DFT results

HSE06 ΔSCF on r2SCAN+rVV10 geometries gives an O atom (in C4H13HfO4; bonded to C and Hf; one of 3 alike) of reacted Hf(OMe)4 (turned into C4H13HfO4 (with H from the slab, on O)) on amorphous SiO$_2$ bearing 2.1 trimethylsiloxy (OSiMe3) groups and 2.1 OH per nm² (surface concentration Γ = 0.69 nm⁻²) (remark: its lab check passed, but had no case like this; one small patch, and a learned potential made the glass; the surface is metastable, as it has a lower form; other products may be lower) an O 1s binding energy (referenced to the vacuum level of the adsorbate-free surface, calibrated to one measured line) of 535.65 eV and an O 1s BE shift from the substrate signal of -1.89 eV.

harmonic transition-state theory on rev-vdW-DF2 predicts that the reaction Ir(hfac)(CO)2* → Ir(CF3C(O)CC(CF3)O)(CO)2* + H* on Ir(100) (hfac: hexafluoroacetylacetonate) (remark: this method missed its lab check on barriers; it probably has a faster way to split) has a log10 of the forward rate coefficient in s⁻¹ at 200 °C of 7.8, a log10 of the forward rate coefficient in s⁻¹ at 300 °C of 8.7, a log10 of the forward rate coefficient in s⁻¹ at 400 °C of 9.3, a lg(k$_{rev}$/s⁻¹) at 300 °C, site-normalised, unit coverages of 4.0 and a log10 of the reaction probability per gas-surface collision at 300 °C of 0.0.

harmonic transition-state theory on optB88-vdW//rev-vdW-DF2 gives RuF₅* → RuF₄* + F* on Ru(0001) precovered with 5.9 CH₃/nm² (1.02 nm² cell) (remark: the same calculation in rev-vdW-DF2 missed its lab check on clean surfaces' barriers; may be too fast, as any rise to the separated fragments isn't counted) a log10 of the forward rate coefficient in s⁻¹ at 200 °C of 6.4, a log10 of the forward rate coefficient in s⁻¹ at 300 °C of 7.6, a log10 of the forward rate coefficient in s⁻¹ at 400 °C of 8.4 and a log10 of the reactive uptake coefficient at 300 °C, excluding site blocking by the layer of 0.0.

PBEsol on HSE06 geometries gives the aluminum-nitrogen pair (Al$_\text{Mg}$–N$_\text{O}$) in B1 MgO (charge +1, spin 1/2, about C2v symmetry, nucleus: O with 6 Mg at 2.08 to 2.11 Å, 3.01 Å from the atom with the most spin, mean of 2 alike) an isotropic ¹⁷O hyperfine constant A$_{iso}$ of 1.44 MHz, an axial component of the ¹⁷O hyperfine tensor, (A∥ − A$_{iso}$)/2 of -0.12 MHz, a ¹⁷O quadrupole coupling constant of 0.42 MHz and a site spin magnetisation (Voronoi-cell integration) of -0.002 electrons.